First-principles data

crystal; symmetry; system; functional; remark; result
Ge(100)-(2×1), with one OH and one H on each dimer, and every OH on the same side of the row; -; band of the Ge-O stretch of OH bonded to Ge (2 modes per cell) at the reacting site after the step O-H* + Hf(NEtMe)4 → O-Hf(NEtMe)3* + HNEtMe, 1.3 nm² cell; DFT (PBEsol); the product may have lower forms; harmonic wavenumber (intensity-weighted mean) 649 cm-1
OH-terminated α-cristobalite SiO₂(101) with 4.9 single Si-OH groups per nm²; -; "band of the bend of CH bonded to two C and Hf (the 5th highest in wavenumber of 6 such; 4 modes per cell) at the reacting site before the step O-Hf(C5H5)2Cl* + H2O → O-Hf(C5H5)2(OH)* + HCl (earlier: HfCp2Cl2 binds at O-H and loses Cl as HCl), cell area 1.6 nm²"; DFT (PBEsol); such values missed their lab check in r2SCAN+rVV10; harmonic wavenumber (intensity-weighted mean) 896 cm-1
2H-molybdenum disulfide; P6₃/mmc; C-for-S substitution (C_S), 2H polytype, at the measured lattice, charge -1, C3v symmetry, local vibrational mode: the 2nd highest of 2, mainly a stretch of Mo-C, degenerate; RPBE; -; harmonic wavenumber 577 cm-1
aminated monoclinic HfO2(001), with 3.8 bridging NH2 and 3.8 bridging OH per nm²; -; "band of the O-H stretch of hydrogen-bonded OH bonded to two Hf (the higher in wavenumber of 2 such; one mode per cell) at the reacting site after the step N-H* + HfCl4 → N-HfCl3* + HCl, 1.1 nm² cell"; r2SCAN+rVV10; "such values missed their lab check in r2SCAN+rVV10; the product may have lower forms"; "harmonic wavenumber 2948 cm-1; harmonic wavenumber with D in place of H 2152 cm-1"
hydroxylated α-Al₂O₃(0001) (15.3 bridging OH/nm²); -; band of the O-H stretch of hydrogen-bonded OH bonded to two Al (one mode per cell) at the reacting site after the step O-H* + HfCl4 → O-HfCl3* + HCl, cell area 1.4 nm²; DFT (PBEsol); "such values missed their lab check in r2SCAN+rVV10; the product may have lower forms"; harmonic wavenumber 3522 cm-1
wurtzite gallium nitride; -; N-on-Ga antisite (N_Ga), charge +3, Cs symmetry, local vibrational mode: the 2nd highest of 6; RPBE at r2SCAN's lattice; -; harmonic wavenumber 922 cm-1
hexagonal lanthanum oxide; -; Si-for-La substitution adjacent to a Hf-for-La substitution (Si_La–Hf_La), charge +2, at a 4-fold site of O, C1 but nearly Cs symmetry, local vibrational mode: the 3rd highest of 4 found about its light atoms, mainly a stretch of O-Si; r2SCAN meta-GGA; its lab check passed, but had no case like this; "harmonic wavenumber 817 cm-1; harmonic wavenumber (³⁰Si in place of ²⁸Si at the defect's Si) 813 cm-1; harmonic wavenumber (¹⁸O in place of ¹⁶O at an O 1.68 Å from the defect's Si) 787 cm-1"
cubic yttrium oxide; Ia-3; H in an interstitial position adjacent to a Si-for-Y substitution (Hᵢ–Si_Y), charge +2, C1 symmetry, local vibrational mode: the 2nd highest of 7, a bend or wag of H across its bond to O; r2SCAN meta-GGA; -; "harmonic wavenumber 958 cm-1; harmonic wavenumber (¹⁸O in place of ¹⁶O at an O 0.99 Å from the defect's H) 955 cm-1"
clean Si(001)-2×1; -; gain peak (mostly the Ge-H stretch of GeH bonded to Ge and two Si) in the infrared difference spectrum (after less before, reacting groups only, field normal to the surface, 20 cm-1 line width) of the step SiHCl3(g) → SiCl3* + H* (at the two atoms of one dimer (bare Ge and bare Ge)), 2.4 nm² cell; r2SCAN+rVV10; the product may have lower forms; harmonic wavenumber 2078 cm-1
HZO (HfZrO₄); Pc; C-for-O substitution (C_O), polar orthorhombic phase, Hf and Zr in alternate (001) planes, charge +3, at a 4-fold site of O, C1 symmetry, local vibrational mode: the 2nd highest of 2, an asymmetric O-C-O stretch; RPBE at r2SCAN's lattice; its lab check passed, but had no case like this; harmonic wavenumber 977 cm-1
bare Ru(0001); -; band of the umbrella of CH3 bonded to C (2 modes per cell) at the reacting site after the step ZnEt2 → ZnEt* + Et*, 1.0 nm² cell; r2SCAN+rVV10; "such values missed their lab check in r2SCAN+rVV10; the product may have lower forms"; harmonic wavenumber (intensity-weighted mean) 1390 cm-1
pristine Ir(111) slab; -; "band of the rock of CH3 bonded to Ga (mixed with the rock of CH3 bonded to Ir; the highest in wavenumber of 3 such; one mode per cell) at the reacting site after the step GaMe3 → GaMe2* + Me*, cell area 1.0 nm²"; rev-vdW-DF2; "such values missed their lab check in r2SCAN+rVV10; the product may have lower forms"; harmonic wavenumber 750 cm-1
bare Mo(110); -; "band of the rock of CH3 bonded to Al (mixed with the rock of CH3 bonded to Al and Mo; the higher in wavenumber of 2 such; one mode per cell) at the reacting site after the step AlHMe2 → AlMe2* + H*, 1.1 nm² cell"; rev-vdW-DF2; "such values missed their lab check in r2SCAN+rVV10; the product may have lower forms"; harmonic wavenumber 671 cm-1
amorphous InGaZnO₄ slab bearing 6.9 OH per square nanometer of surface; -; "band of the bend of OH bonded to Ga and In (the 3rd highest in wavenumber of 3 such; one mode per cell) at the reacting site after the step O-H* + MoO2Cl2 → O-MoO2Cl* + HCl, cell area 1.2 nm²"; r2SCAN+rVV10; "such values missed their lab check in r2SCAN+rVV10; one small patch, and a learned potential made the glass; the product may have lower forms"; "harmonic wavenumber 652 cm-1; harmonic wavenumber with D in place of H 464 cm-1"
β-Si3N4(0001) with 6.0 NH2 and 6.0 NH per nm²; -; band of the antisymmetric N-H stretch of weakly hydrogen-bonded NH2 bonded to Si (6 modes per cell) at the reacting site before the step N-H* + HfBr4 → N-HfBr3* + HBr, 1.5 nm² cell; r2SCAN+rVV10; such values missed their lab check in r2SCAN+rVV10; "harmonic wavenumber (intensity-weighted mean) 3600 cm-1; harmonic wavenumber with D in place of H 2654 cm-1"
cubic boron arsenide; -; C-for-As substitution adjacent to an As-on-B antisite (C_As–As_B), charge -1, C3v symmetry, local vibrational mode: the 3rd highest of 4, in a phonon gap; RPBE at r2SCAN's lattice; "its lab check passed, but had no case like this; the cell may be too small; may depend on the cell's size and k-points"; harmonic wavenumber 426 cm-1